{"formula": "amorphous InGaZnO4 (cooled at 3 K/ps)", "case": "Ga atom (bonded to 4 O; 3.30 Å from the defect) at an O vacancy holding one H (charge -1; as H on metal; the missing O was bonded to 1 In, 1 Ga and 2 Zn; nearest metals Zn at 1.6 Å, Zn at 1.9 Å, Ga at 2.2 Å, In at 2.6 Å and Ga at 3.0 Å)", "xc": "DFT-r2SCAN", "remark": "such values missed their lab check; a learned potential made the glass; metals trap two of the electrons, and in HSE06 such forms are almost never as stable as charge +1", "NQCC C_Q for Ga-71 [MHz]": 22.4, "quadrupolar asymmetry": 0.88}